We ran GGA-PBE on neutral interstitial Cu (Cuᵢ) in trigonal La3 O6 Y1 (space group P3m1, no. 156) (periodic cell with 30 atoms) and found that its maximum host-atom displacement Δr_max is 0.895 Å.
When neutral interstitial Li (Liᵢ) in calcite-type MgCO₃ (periodic cell with 40 atoms) is calculated with GGA-PBE, the maximum host-atom displacement Δr_max is 0.401 Å.
We ran r2SCAN+rVV10 on neutral interstitial O (Oᵢ) in rhombohedral Sb2 Sn1 Te4 (space group R3̄m, no. 166) (periodic cell with 28 atoms) and found that its maximum host-atom displacement Δr_max is 0.558 Å.
We ran GGA-PBE on the neutral C self-interstitial (Cᵢ) in WC-type MoC (periodic cell with 36 atoms) and found that its maximum host-atom displacement Δr_max is 0.064 Å.
We ran GGA-PBEsol on neutral interstitial H (Hᵢ) in cubic CdS (space group F4̄3m, no. 216) (periodic cell with 32 atoms) and found that its maximum host-atom displacement Δr_max is 0.462 Å.
When the neutral Si self-interstitial (Siᵢ) in orthorhombic PtSi (space group Pnma, no. 62) (periodic cell with 32 atoms) is calculated with r²SCAN, the maximum host-atom displacement Δr_max is 0.359 Å.
When neutral interstitial B (Bᵢ) in cubic Al12 Mo1 (space group Im3̄, no. 204) (periodic cell with 26 atoms) is calculated with GGA-PBE, the maximum host-atom displacement Δr_max is 0.218 Å.
We ran PBE+D3(BJ) on the neutral Se self-interstitial (Seᵢ) in trigonal S1 Se3 Ta1 W1 (space group P3m1, no. 156) (periodic cell with 24 atoms) and found that its maximum host-atom displacement Δr_max is 1.223 Å.
When the neutral N self-interstitial (Nᵢ) in cubic Al3 In1 N4 (space group P4̄3m, no. 215) (periodic cell with 32 atoms) is calculated with GGA-PBE, the maximum host-atom displacement Δr_max is 0.709 Å.
When neutral interstitial O (Oᵢ) in trigonal Ge6 Si5 Sn1 (space group P3m1, no. 156) (periodic cell with 36 atoms) is calculated with GGA-PBEsol, the maximum host-atom displacement Δr_max is 0.627 Å.
When the neutral Al self-interstitial (Alᵢ) in 2H-AlN (periodic cell with 48 atoms) is calculated with r²SCAN, the maximum host-atom displacement Δr_max is 0.906 Å.
We ran GGA-PBEsol on a neutral missing O atom (v_{O}) (site 5 of 5) in monoclinic Ge1 In2 O7 Si1 (space group Cm, no. 8) (periodic cell with 33 atoms) and found that its maximum host-atom displacement Δr_max is 0.287 Å.
When neutral interstitial H (Hᵢ) in monoclinic B8 Cr1 Mo1 (space group C2/m, no. 12) (periodic cell with 30 atoms) is calculated with GGA-PBE, the maximum host-atom displacement Δr_max is 0.436 Å.
We ran PBE+D3(BJ) on the neutral In self-interstitial (Inᵢ) in trigonal Ga3 In1 S1 Se3 (space group P3m1, no. 156) (periodic cell with 32 atoms) and found that its maximum host-atom displacement Δr_max is 0.353 Å.
We ran r²SCAN on neutral interstitial O (Oᵢ) in monoclinic Hf2 N6 Nb1 Zr3 (space group P2/m, no. 10) (periodic cell with 24 atoms) and found that its maximum host-atom displacement Δr_max is 0.426 Å.
We ran LDA on neutral interstitial H (Hᵢ) in monoclinic C1 O6 Si2 (space group C2, no. 5) (periodic cell with 36 atoms) and found that its maximum host-atom displacement Δr_max is 0.927 Å.
We ran r²SCAN on a neutral Be interstitial in CdBe3S3Se (space group P3m1) (32-atom cell) and found that its maximum host-atom displacement Δr_max is 0.289 Å.
We ran GGA-PBE on neutral interstitial H (Hᵢ) in trigonal C1 Mo2 N2 Nb1 (space group P3m1, no. 156) (periodic cell with 24 atoms) and found that its maximum host-atom displacement Δr_max is 0.040 Å.
When neutral interstitial B (Bᵢ) in δ-MoN (space group P6₃mc, no. 186) (periodic cell with 32 atoms) is calculated with GGA-PBE, the maximum host-atom displacement Δr_max is 0.245 Å.
When the neutral Mg self-interstitial (Mgᵢ) in h-MgO (periodic cell with 32 atoms) is calculated with GGA-PBE, the maximum host-atom displacement Δr_max is 0.200 Å.
We ran PBE+D3(BJ) on the neutral S self-interstitial (Sᵢ) in hexagonal Hf1 S1 Se1 (space group P6̄m2, no. 187) (periodic cell with 24 atoms) and found that its maximum host-atom displacement Δr_max is 0.889 Å.
We ran r²SCAN on neutral interstitial Cu (Cuᵢ) in rhombohedral C5 Si4 Sn1 (space group R3m, no. 160) (periodic cell with 40 atoms) and found that its maximum host-atom displacement Δr_max is 0.124 Å.
We ran PBE+D3(BJ) on a neutral H interstitial in BiF5 (space group I4/m) (24-atom cell) and found that its maximum host-atom displacement Δr_max is 0.406 Å.
When the neutral O self-interstitial (Oᵢ) in tetragonal Al1 Nb1 O4 (space group I4̄m2, no. 119) (periodic cell with 30 atoms) is calculated with r²SCAN, the maximum host-atom displacement Δr_max is 0.224 Å.
We ran PBE+D3(BJ) on neutral interstitial H (Hᵢ) in 4H-SnSe₂ (-3% biaxial strain in the (0001) plane, 24-atom supercell) and found that its maximum host-atom displacement Δr_max is 0.391 Å.
We ran r²SCAN on neutral interstitial Cu (Cuᵢ) in rock salt SnTe (periodic cell with 32 atoms) and found that its maximum host-atom displacement Δr_max is 0.197 Å.
When the neutral In self-interstitial (Inᵢ) in cubic As1 In4 Sb3 (space group P4̄3m, no. 215) (periodic cell with 32 atoms) is calculated with GGA-PBEsol, the maximum host-atom displacement Δr_max is 0.272 Å.
When the neutral O self-interstitial (Oᵢ) in rutile IrO₂ (periodic cell with 24 atoms) is calculated with r²SCAN, the maximum host-atom displacement Δr_max is 0.691 Å.
When neutral interstitial H (Hᵢ) in cubic Bi1 Ca1 Hg1 (space group F4̄3m, no. 216) (periodic cell with 24 atoms) is calculated with GGA-PBEsol, the maximum host-atom displacement Δr_max is 0.413 Å.
We ran r²SCAN on a neutral Si interstitial in SnSiGe2 (space group Pm) (24-atom cell) and found that its maximum host-atom displacement Δr_max is 2.117 Å.
When neutral interstitial Li (Liᵢ) in tetragonal PbTiO₃ (space group P4mm, no. 99) (periodic cell with 30 atoms) is calculated with GGA-PBEsol, the maximum host-atom displacement Δr_max is 0.763 Å.
When the neutral Mg self-interstitial (Mgᵢ) in orthorhombic Mg1 O4 Zn3 (space group Amm2, no. 38) (periodic cell with 32 atoms) is calculated with GGA-PBEsol, the maximum host-atom displacement Δr_max is 1.350 Å.